{"formula": "gaseous GaCl3(NCMe)", "case": "name: (acetonitrile)trichlorogallium", "xc": "binary-encounter-Bethe (BEB) theory on Hartree-Fock orbitals with an ωB97M-V threshold", "remark": "not checked against measurements", "total electron ionization cross section at 100 eV [Å²]": 17.1, "total electron ionization cross section at 200 eV [Å²]": 13.7, "total electron ionization cross section at 500 eV [Å²]": 8.15, "total electron ionization cross section at 1000 eV [Å²]": 5.01}
{"formula": "underdense amorphous InGaZnO4 of density 5.24 g/cm³", "case": "O atom (bonded to 2 In and 1 Ga; 2.73 Å from the defect) at an O vacancy holding two H (charge 0; as two H on metals; the missing O was bonded to 1 In, 1 Ga and 1 Zn; nearest metals Ga at 1.7 Å, Zn at 1.8 Å, In at 2.7 Å, Zn at 2.8 Å and In at 3.5 Å)", "xc": "DFT-r2SCAN", "remark": "such values missed their lab check; a learned potential made the glass", "oxygen-17 quadrupolar coupling C_Q [MHz]": 4.51, "EFG asymmetry parameter η": 0.54}
{"formula": "additional H atom in a-Ir45Ta55", "case": "single cell, lowest-energy site, Ta neighbors at 1.90, 1.94, 1.97 and 2.29 Å, no ZPE", "xc": "PBEsol on rescaled r2SCAN geometries", "remark": "the same calculation in r2SCAN missed its lab check on diffusion barriers; a learned potential made the glass", "solution energy per atom at the most stable site relative to H2 gas [eV]": -0.50}
{"formula": "wurtzite AlN with B on 16.7% of the cation sites", "case": "(0001) film at +3% biaxial strain, one quasi-random Al40B8N48 cell", "xc": "DFT (LDA)", "remark": "not checked against measurements", "√(C_33^D/ρ) [km s⁻¹]": 10.58}
{"formula": "a shorted capacitor of polar (Pca21) Hf0.5Zr0.5O2 (001) between Mo(110) electrodes", "case": "8 cation planes thick, ordered alloy, at -2% biaxial strain, bcc Mo strained to fit the film, abrupt single-domain model, polarization counted from cubic fluorite", "xc": "PBEsol with a finer k-mesh on r2SCAN+rVV10 geometries", "remark": "the same calculation in HSE06 missed its lab check", "electron Schottky barrier height with polarization pointing away from the interface [eV]": 1.62, "electron Schottky barrier height with polarization pointing toward the interface [eV]": 1.67, "Schottky barrier for holes Φ_Bp (P away from the contact) [eV]": 2.42, "depth of the valence-band maximum below the electrode Fermi level (P toward the interface) [eV]": 2.37}
{"formula": "Al(CH3CH(CH2)CH3)Cp adsorbed on Al-terminated RuAl(100)", "xc": "RPBE//rev-vdW-DF2", "remark": "the same calculation in rev-vdW-DF2 missed its lab check", "E_form (ref. Al(s), CH4(g), H2(g)) [eV]": 9.87}
{"formula": "vacancy-compensated antipolar Pbca-ZrO2 (3.12 cation% La, 3.12 cation% Al, 1.56% of O sites vacant)", "case": "zero external stress, random alloy modelled by one Zr30LaAlO63 SQS", "xc": "HSE06 on r2SCAN+rVV10 geometries", "remark": "not checked against measurements", "energy above the polar orthorhombic phase (Pca2_1) [meV per formula unit]": -10.9}
{"formula": "corundum (Al2O3)", "case": "Zn_Al center, charge 0, spin 1/2, about C1 symmetry, nucleus: O with 4 Al at 1.86 to 1.99 Å, 2.65 Å from the atom with the most spin", "xc": "PBEsol on HSE06 geometries", "remark": "not a gapped ground state in this method", "a_iso(¹⁷O) [MHz]": -2.90, "¹⁷O anisotropic hfi parameter (A∥ − a)/2 [MHz]": -6.72, "nuclear quadrupole coupling constant of ¹⁷O [MHz]": 1.67, "site spin magnetisation (Voronoi-cell integration) [electrons]": 0.042}
{"formula": "clean GaN(10-10), with one In atom in the nearest like top site that isn't bonded to the site", "case": "reaction Ga(CH3)3(g) → Ga(CH3)2* + CH3* (dissociative adsorption; Ga(CH3)2 goes to the N atom and CH3 to the Ga atom) at two bonded surface atoms (bare Ga and bare N), 1.32 nm² cell", "xc": "rev-vdW-DF2//r2SCAN+rVV10", "remark": "r2SCAN+rVV10 missed its lab check on barriers", "E_a (relative to the adsorbed state) [eV]": 0.04, "ΔE‡ measured from the infinitely separated reactants [eV]": -1.33, "reverse barrier [eV]": 0.90}
{"formula": "cubic Laves phase TaBe2", "case": "r²SCAN geometry", "xc": "LAK + Boltzmann transport with a constant mean free path", "remark": "not checked against measurements", "[ρ(B) − ρ(0)]/ρ(0) (orbital, B ⊥ J, mean of three axes, Bλ = 100 T nm) [%]": 0.83, "[ρ(B) − ρ(0)]/ρ(0) (orbital, B ⊥ J, mean of three axes, Bλ = 1000 T nm) [%]": 34, "orbital Δρ_∥/ρ_0 averaged over three axes at Bℓ = 100 T·nm [%]": 0.40, "orbital Δρ_∥/ρ_0 averaged over three axes at Bℓ = 1000 T·nm [%]": 9.8}
{"formula": "single interstitial La atom in a-SiOCN:H with 11% H", "case": "in charge state +1, mean value across supercells", "xc": "r2SCAN+rVV10 on r2SCAN geometries", "remark": "not checked against measurements; the glass is a bond-switching model; a lower path may be missing", "barrier to diffuse 10 Å from its lowest-energy site [eV]": 3.81}
{"formula": "the gas-phase ion-pair formation e⁻ + GeClI3 → GeI3⁺ + Cl⁻ + e⁻", "xc": "CCSD(T)//ωB97X-D3(BJ)", "remark": "not checked against measurements", "thermochemical threshold at 0 K [eV]": 7.53}
{"formula": "Si2H6* on Si-terminated NiSi2(111)", "xc": "optB88-vdW//rev-vdW-DF2", "remark": "the same calculation in rev-vdW-DF2 missed its lab check", "adsorption energy E_ads (negative = bound) [eV]": -0.44, "E_f (vs. SiH4(g), H2(g)) [eV]": -0.31}
{"formula": "aqueous cleavage of the In-O bond of In(OH)2(H2O)-OZn(OH)(H2O)2 (a cluster model of an oxide of In, Ga, Zn or Sn, such as IGZO or ITO) by acid hydrolysis with H3O⁺", "case": "1 M etchant, +3 explicit H2O, hydrolytic cleavage", "xc": "ωB97M-V/C-PCM//B3LYP-D4", "remark": "this method missed its lab check; the metal has fewer neighbors than in many solids, so may react far more easily than its film; the metal may hold too few waters; ωB97M-V's barriers on metals are below measured ones; forms with a further bridge, which can be much lower, were left out", "overall free-energy barrier ΔG‡ (25 °C, largest climb from the reactants or any earlier minimum) [kJ mol⁻¹]": 54.7, "log10 of the Eyring rate constant per bond (s⁻¹) at 25 °C and 1 M etchant": 3.2}
{"formula": "orthorhombic TiSi", "sg": "Pnma, no. 62", "case": "free-standing [100] NW (diameter 0.42 nm), 6 atoms/cell, cell formula Ti3Si3", "xc": "DFT-r2SCAN", "remark": "this method missed its lab check on elements' work functions; partly reconstructed from the ideal cut; magnetic here, unlike the bulk, perhaps spuriously; counted from a Fermi level inside its gap", "workfunction ϕ [eV]": 4.23}
{"formula": "Na interstitial in a-Ta75Si25", "case": "initially placed in the largest voids and relaxed, averaged over sites", "xc": "DFT-r2SCAN", "remark": "a learned potential made the glass", "Bader charge of Na at rest [e]": 0.70, "Bader volume of Na at rest [Å³]": 6.7, "atomic magnetic moment of Na at a local energy minimum [Bohr magnetons]": 0.0, "d_min(Na–X) at rest, X = any neighbouring atom [angstrom]": 2.54}
{"formula": "SiFI3/δ-Ni2Si(100) (Ni-terminated, axes b < a < c)", "xc": "optB88-vdW//rev-vdW-DF2", "remark": "the same calculation in rev-vdW-DF2 missed its lab check", "adsorption energy E_ads (negative = bound) [eV]": -1.83, "ΔE_form (ref. HF(g), SiH4(g), HI(g), H2(g)) [eV]": -5.10}
{"formula": "an adlayer of CH3O on Mo/N-terminated β-Mo2N(001)", "case": "1.08 nm² cell", "xc": "rev-vdW-DF2", "remark": "not checked against measurements", "E_f/adsorbate (mean) at 9.3 per nm², gas references CH4, H2O and H2 [eV]": 0.07, "E_f/adsorbate (mean) at 11.1 per nm², gas references CH4, H2O and H2 [eV]": 0.36}
{"formula": "the reaction CH3C(O)2CHC(CH3)O* → CH3C(O)2CHC(CH2)O* + H* on Ru(10-15)", "xc": "harmonic transition-state theory on RPBE//rev-vdW-DF2", "lg(k_fwd/s⁻¹) at 200 °C": 9.3, "lg(k_fwd/s⁻¹) at 300 °C": 9.9, "lg(k_fwd/s⁻¹) at 400 °C": 10.3, "300 °C reverse rate constant per site at unit coverages, log10(k/s⁻¹)": 5.0}
{"formula": "initially unpassivated tungsten (110) surface with oxygen adsorbed to an areal density of 21.2 atoms/nm²", "case": "reaction 1/2 O2(g) → O(surface), lateral cell area of 0.85 nm²", "xc": "RPBE//r2SCAN+rVV10", "remark": "r2SCAN+rVV10 missed its lab check; a rebuilt layer, which a real surface needn't reach; this coverage is unstable against its neighbours, or a lower structure was missed", "mean ΔE_rxn from zero up to this coverage [eV]": -3.01, "average reaction energy from 14.2 per nm² to this coverage [eV]": -1.95}
{"formula": "cyclo[CH(CH3)CH2CH2CH2CH2]* → cyclo[C(CH3)CH2CH2CH2CH2]* + H* on Ir(111)", "xc": "harmonic transition-state theory on r2SCAN+rVV10//rev-vdW-DF2", "remark": "the same calculation in rev-vdW-DF2 missed its lab check on barriers", "lg(k_fwd/s⁻¹) at 200 °C": 5.5, "lg(k_fwd/s⁻¹) at 300 °C": 6.7, "lg(k_fwd/s⁻¹) at 400 °C": 7.5, "300 °C reverse rate constant per site at unit coverages, log10(k/s⁻¹)": 5.8, "log10 of the reactive sticking coefficient at 300 °C": -1.2}
{"formula": "Si4O5N2 layer on Si(001)", "case": "Si dangling bond (backed by three Si, a model of the Pb1 centre) near the interface, 1.0 Å into the Si from interface 2, total charge 0, reaction: Si-H → bare Si + H in a nearby bond", "xc": "HSE06 + transition-state theory with a kT/h prefactor", "remark": "one path at one site in one model; this method missed its lab check", "lg(k_f/s⁻¹), ZPE-corrected, at 125 °C": -17.9, "lg(k_f/s⁻¹), ZPE-corrected, at 400 °C": -5.1}
{"formula": "pristine Cu(111)", "case": "reaction [C11H19O2]* + Hf(NMe2)4 → NMe2* + [C11H19O2]Hf(NMe2)3* (Hf(NMe2)4 = tetrakis(dimethylamido)hafnium) at a full inhibitor layer of 2,2,6,6-tetramethyl-3,5-heptanedione (enol) (bound by Hthd → C11H19O2* + ½ H2; 1.3 per nm²), A = 1.48 nm², P = 10 Pa", "xc": "transition-state theory on rev-vdW-DF2//r2SCAN+rVV10", "remark": "not checked against measurements; an unconfirmed saddle; with estimated vibrations", "log10 of the surface reaction rate constant relative to the adsorbed state, k in s⁻¹, T = 250 °C": 12.9, "log₁₀ of the forward reaction rate per surface site (s⁻¹) at 250 °C, back reaction ignored": 4.0}
{"formula": "SnCl4 adsorbed on hydroxylated anatase TiO2(001), with 4.7 terminal OH per nm²", "case": "coverage 0.78 per nm², intact", "xc": "r2SCAN+rVV10", "remark": "the real surface's reconstruction is left out", "length of the shortest adsorbate-to-surface Sn-O bond [angstrom]": 2.22, "shortest H-bond distance r(H···Cl), surface O-H donor [angstrom]": 2.24, "largest Sn-Cl bond length change upon adsorption [angstrom]": 0.055}
{"formula": "the gas-phase dissociative ionization e⁻ + In(tBu)3 → In(tBu)2 + tBu⁺ + 2 e⁻", "xc": "ωB97M-V//ωB97X-D3(BJ)", "remark": "not checked against measurements", "thermochemical threshold at 0 K [eV]": 8.73}
{"formula": "Hf0.5Zr0.5O2 (polar orthorhombic, No. 29) doped with Al and Ta on 6.25% and 6.25% of the cation sites respectively", "case": "coherently strained (001) film, -2% biaxial, disorder represented by one Hf14Zr14Al2Ta2O64 quasirandom cell, single ferroelectric domain, 1-axis long, 3-axis parallel to the fluorite-referenced polarization", "xc": "DFT-PBEsol", "remark": "not checked against measurements", "piezoelectric modulus d33,f of a laterally clamped film along the surface normal [pm/V]": -2.01}
{"formula": "reaction 2 NH2* → NH3* + NH* on N/Ti-terminated TiN(100)", "xc": "r2SCAN+rVV10//rev-vdW-DF2", "remark": "the same calculation in rev-vdW-DF2 missed its lab check; the top lies below the separated reactants or products", "E_act vs. separately adsorbed reactants [eV]": 0.40}
{"formula": "Ge–H bond scission by OH⁻(aq) in the GeH(GeH3)2-H cluster model of germanium", "case": "3 extra explicit H2O, [etchant] = 1 M, direct route, no adduct", "xc": "r2SCAN-D4/SMD//B3LYP-D4", "remark": "this method missed its lab check; no saddle was found, so a constrained structure stands in for it", "free energy of TS1 (forming Ge-O, breaking Ge-H) relative to isolated reactants at 25 °C [kJ mol⁻¹]": 124.5}
{"formula": "the gas-phase reaction MoOF4 + Si(OH)(OSiH3)3 → MoO(OH)F3 + SiF(OSiH3)3", "case": "second reactant: a molecular model of a lone silanol; surface modeled: silica", "xc": "ωB97X-D3(BJ)", "activation entropy at 298 K and 1 bar relative to the separated reactants on the singlet surface [J/(mol K)]": -223.1, "zero-point energy of the singlet transition state relative to the separated reactants [kJ mol⁻¹]": 6.8}
{"formula": "aqueous Si–O hydrolysis (cluster: Si(OH)3-OSi(OH)3, model for: SiO2, reagent: H2O, assisting species: H3PO4)", "case": "plus 3 explicit H2O, etchant conc. 1 M, proceeding associatively", "xc": "ωB97M-V/C-PCM//B3LYP-D4", "remark": "this method missed its lab check; the change with temperature is unreliable; a lower path may exist", "log10 of the Eyring rate constant per bond (s⁻¹) at 80 °C and 1 M etchant": -2.7, "log10 of the Eyring rate constant per bond (s⁻¹) at 160 °C and 1 M etchant": -2.0}
{"formula": "bare In0.5Ga0.5As(110)", "case": "recoil ejection of As from the surface, kick along the outward normal to the As atom, which has 2 As-In and 1 As-Ga bonds to the surface and is outermost, 1.46 nm² cell at 0 K", "xc": "r2SCAN molecular dynamics", "remark": "not checked against measurements", "outward kinetic energy of escaped arsenic (estimated, 7.208 eV recoil) [eV]": 0.51, "outward kinetic energy of escaped arsenic (estimated, 7.604 eV recoil) [eV]": 1.19}
{"formula": "elementary step MoI4* + SiCl3* → MoI3* + SiCl3I* on Si-terminated Mo3Si(110)", "xc": "harmonic transition-state theory on rev-vdW-DF2", "remark": "this method missed its lab check on barriers; an adsorbed state has a lower form, perhaps behind a barrier; a lower minimum than the products' lies just after the saddle", "300 °C reverse rate constant per site at unit coverages, log10(k/s⁻¹)": 10.8}